First-principles data

According to r²SCAN+rVV10, C14H14Mn2N2O16P2 (P-1) has a C44 of 11.1 GPa, a C55 of 26.4 GPa, a C66 of 26.9 GPa, a C14 of -12.1 GPa, a C15 of -18.4 GPa and a C16 of 21.2 GPa.
According to r²SCAN+rVV10, Cs2AgAsI6 (Fm-3m) has an average volume of cesium atoms by Bader partitioning of 40.4 Å³, an average volume of silver atoms by Bader partitioning of 19.7 Å³, an average volume of arsenic atoms by Bader partitioning of 18.6 Å³ and an average volume of iodine atoms by Bader partitioning of 45.8 Å³.
According to r²SCAN+rVV10, C16H6O8Pb2 (C2/m) has a me* at 2° from the ab-plane normal of 0.45 m₀ and a me* at 2° from a of 1.2 m₀.
According to r²SCAN+rVV10, BiInRb2Te4 (I-42m) has a ΔE_hull of 51 meV per atom, a cohesive energy per atom of 2.87 eV/atom, a ρ_calc of 5.61 g/cm³ and a ΔEf with SOC of -0.737 eV/atom.
According to r²SCAN, AgPd2Ti (P4/mmm) (remark: metallic, and in good metals electrons carry most of the heat) has a B/G ratio of 3.97, a longitudinal wave velocity of 4.66 km/s, a transverse wave speed cT of 2.03 km/s, a mean sound velocity vm of 2.29 km/s, a Debye temperature (ΘD) of 272 K and a glass limit of κ_lat of 0.77 W/mK.
According to r²SCAN, K2AlH4F (P4/mmm) has a conduction-band effective mass of 0.55 m₀.
According to r²SCAN, Ca2MnSe3 (Pnma) has an E_form of -1.77 eV/atom.
According to r²SCAN, IrMg4Y (Pmma) has an EFG tensor eigenvalue Vzz for Y of 6.00 ×10²¹ V/m² and an asymmetry parameter of the electric field gradient at Y of 0.62.